DFT results

Task: estimate the r2SCAN+rVV10 result for a surface Rh atom (bonded to 9 Rh, and to Br of the adsorbate; 0.1 Å above the adsorbate-free surface's top heavy atom; one of 3 alike) beside intact adsorbed SiBr4 on clean Rh(111) (θ = 1.01 nm⁻²) (remark: at best metastable, as a reacted form is lower).
Answer: shortest bond length Rh-Rh 2.67 Å, longest bond length Rh-Rh 2.73 Å and bond length Rh-Br (to the adsorbate) 2.64 Å